{"formula": "YFe2SiC", "sg": "Cmcm", "xc": "DFT-r2SCAN", "band centre from the Fermi level (filled shells, C 2p) [eV]": -3.55}